Computed values

Q: What does r2SCAN ΔSCF on r2SCAN+rVV10 geometries give for a Ta atom (bonded to 5 N, and to O of the surface) of intact adsorbed Ta(NMe2)5 on hydroxyl-covered monoclinic ZrO2(-111) with a bridging OH density of 4.5 × 10¹⁴ cm⁻² (adsorbed at an areal density of 0.75/nm²) (remark: its lab check passed, but had no case like this; its calibration, in a metal, may not carry over; at best metastable, as a reacted form is lower; a bond of the surface opens; less sure for a transition metal in a compound)?
A: The core-level Ta 4f7/2 binding energy (from the vacuum level of the adsorbate-free surface, calibrated to one measured line) is 28.57 eV.